First-principles data

Compound & Case & Method & Remark & Result \\
\hline
isolated neutral Mn–Sr diatomic system & lowest unrestricted SCF solution located & scalar-relativistic r2SCAN & spin-contaminated, so the true ground state's may differ & net number of unpaired spins (1.8 Å apart) 3; net number of unpaired spins (2 Å apart) 3; net number of unpaired spins (2.2 Å apart) 3; net number of unpaired spins (2.4 Å apart) 3; net number of unpaired spins (2.6 Å apart) 5; net number of unpaired spins (2.8 Å apart) 5 \\
isolated neutral Ba–W diatomic system & lowest unrestricted SCF solution located & scalar-relativistic r2SCAN & - & net number of unpaired spins (1 Å apart) 0.00; net number of unpaired spins (1.1 Å apart) 0.00; net number of unpaired spins (1.2 Å apart) 2; net number of unpaired spins (1.3 Å apart) 2; net number of unpaired spins (1.4 Å apart) 2; net number of unpaired spins (2.2 Å apart) 4 \\
isolated neutral Mg–Mo diatomic system & lowest unrestricted SCF solution located & scalar-relativistic r2SCAN & - & net number of unpaired spins (0.25 Å apart) 0.00; net number of unpaired spins (0.3 Å apart) 0.00; net number of unpaired spins (0.35 Å apart) 0.00; net number of unpaired spins (0.4 Å apart) 0.00; net number of unpaired spins (0.45 Å apart) 2; net number of unpaired spins (0.8 Å apart) 2 \\
isolated neutral Ar–Sc diatomic system & lowest unrestricted SCF solution located & scalar-relativistic CCSD(T) & unlike r2SCAN's & net number of unpaired spins (0.7 Å apart) 1; net number of unpaired spins (1 Å apart) 3 \\
isolated neutral F–K diatomic system & lowest unrestricted SCF solution located & scalar-relativistic ωB97M-V & unlike r2SCAN's & net number of unpaired spins (0.125 Å apart) 2; net number of unpaired spins (0.15 Å apart) 2; net number of unpaired spins (0.2 Å apart) 2; net number of unpaired spins (0.25 Å apart) 2; net number of unpaired spins (0.3 Å apart) 2; net number of unpaired spins (0.35 Å apart) 2 \\
isolated neutral N–Zr diatomic system & lowest unrestricted SCF solution located & scalar-relativistic r2SCAN & - & net number of unpaired spins (1 Å apart) 1; net number of unpaired spins (1.1 Å apart) 1; net number of unpaired spins (1.2 Å apart) 1; net number of unpaired spins (1.3 Å apart) 1; net number of unpaired spins (1.4 Å apart) 1; net number of unpaired spins (1.5 Å apart) 1 \\
an isolated pair of neutral Cr and As atoms & lowest electronic state found, spin-unrestricted & scalar-relativistic r2SCAN & - & net number of unpaired spins (0.25 Å apart) 1; net number of unpaired spins (0.3 Å apart) 1; net number of unpaired spins (0.35 Å apart) 1; net number of unpaired spins (0.4 Å apart) 1; net number of unpaired spins (0.45 Å apart) 1; net number of unpaired spins (0.5 Å apart) 1 \\
an isolated pair of neutral Be and Tc atoms & lowest electronic state found, spin-unrestricted & scalar-relativistic Hartree-Fock & unlike r2SCAN's & net number of unpaired spins (1 Å apart) 3; net number of unpaired spins (2 Å apart) 5 \\